RPBE//rev-vdW-DF2 run on reaction Ti(N(CH3)2)2Cl2* → Ti(CH3NCH2)(N(CH3)2)Cl2* + H* on Si-terminated C54-TiSi2(111) (remark: the barrier may be too low, as DFT didn't follow the whole path; the reactant is unbound in this method, so this means little) finished: energy barrier for the surface reaction from the adsorbed initial state = 1.34 eV
optB88-vdW//rev-vdW-DF2 run on decomposition of surface-bound CH2CHCH2O to surface-bound CH2CHCHO and hydrogen adatom on Rh(111) (remark: the same calculation in rev-vdW-DF2 missed its lab check) finished: energy barrier for the surface reaction from the adsorbed initial state = 0.30 eV
RPBE//rev-vdW-DF2 run on reaction SiH3* → SiH2* + H* on Si-terminated ZrSi2(021) (axes c < a < b) finished: energy barrier for the surface reaction from the adsorbed initial state = 0.56 eV
r2SCAN+rVV10//rev-vdW-DF2 run on reaction Al(Me-amd)(CH3)* → Al(CH3)* + Me-amd* on Ru(0001), Me-amd: N,N'-dimethylacetamidinate (remark: the same calculation in rev-vdW-DF2 missed its lab check) finished: energy barrier for the surface reaction from the adsorbed initial state = 0.42 eV
r2SCAN+rVV10//rev-vdW-DF2 run on Mo–ligand bond cleavage in Mo(CH3C(CH2)(CH3)N)((CH3)3CN)* yielding Mo((CH3)3CN)* + CH3C(CH2)(CH3)N* on Mo(110) (remark: the same calculation in rev-vdW-DF2 missed its lab check; a ligand is bound by another atom than usual; the saddle has no imaginary mode on a rigid slab; the barrier may be too low, as DFT didn't follow the whole path) finished: energy barrier for the surface reaction from the adsorbed initial state = 0.95 eV
optB88-vdW//rev-vdW-DF2 run on reaction Ta(N(CH3)2)2* → Ta(CH3NCH2)(N(CH3)2)* + H* on Si-terminated TaSi2(10-12) (remark: the same calculation in rev-vdW-DF2 missed its lab check; the barrier may be too low, as DFT didn't follow the whole path) finished: energy barrier for the surface reaction from the adsorbed initial state = 1.28 eV
rev-vdW-DF2 run on reaction cyclo[CH(SiCl)CHCHCHCH]* → cyclo[CH(Si)CHCHCHCH]* + Cl* on Mo/Si-terminated tetragonal MoSi2(110) (remark: this method missed its lab check; the saddle is mainly another motion than the bond's breaking) finished: energy barrier for the surface reaction from the adsorbed initial state = 0.62 eV
rev-vdW-DF2 run on surface dissociation step SiH2Cl* + * → SiH2* + Cl* on Co/Si-terminated CoSi(100) (remark: this method missed its lab check; the top lies below the separated reactants or products) finished: energy barrier for the surface reaction from the adsorbed initial state = 0.11 eV
r2SCAN+rVV10//rev-vdW-DF2 run on the reaction CH2CC* → CHCC* + H* on Al-terminated θ-CuAl2(001) (remark: the same calculation in rev-vdW-DF2 missed its lab check; the surface itself rearranges) finished: energy barrier for the surface reaction from the adsorbed initial state = 1.59 eV
rev-vdW-DF2 run on scission of surface-bound CHOH into surface-bound CH and OH on the Al/Rh termination of RhAl(110) (remark: this method missed its lab check) finished: energy barrier for the surface reaction from the adsorbed initial state = 0.32 eV
RPBE//rev-vdW-DF2 run on the reaction Co(CH2CCH2)(CO)3* → Co(CH2CCH2)(CO)2* + CO* on Co(0001) finished: energy barrier for the surface reaction from the adsorbed initial state = 0.03 eV
rev-vdW-DF2 run on surface reaction Sc(CH3C(CH2)CH3)I2(ads) → ScI2(ads) + CH3C(CH2)CH3(ads) on Al3Sc(111) with mixed Al/Sc termination (remark: this method missed its lab check) finished: energy barrier for the surface reaction from the adsorbed initial state = 0.70 eV